[r2SCAN] Gd3Ni7B2 (P63/mmc): V/N = 13.2 Å³/atom
[r2SCAN+rVV10 with independent particles and HSE06's gap, at long wavelengths] sulvanite Cu3NbTe4 (P-43m), gap: HSE06, wavelength: 589, thickness: 500: independent-particle refractive index in the long-wavelength limit = 3.15, IPA birefringence Δn(0) in the static limit = 0.000
[r2SCAN] Tl₂₄Hg₇SnBr₄₀ (I4̄m2), (101) facet: E_surf = 0.10 J/m^2
[r2SCAN+rVV10] MnPd₆Bi (P4/mmm): K_0 = 161 GPa